ZrHfS2TeSe [P3m1], (2,2) superlattice
functional: PBE+D3(BJ)
remark: doubtful: the cells may differ in a second way, such as a distortion that only some of them made, so their differences needn't come from the stated change
mean separation ⟨d⟩ between hafnium and its 3 closest neighbors: 2.534 Å
mean separation ⟨d⟩ between zirconium and its 3 closest neighbors: 2.547 Å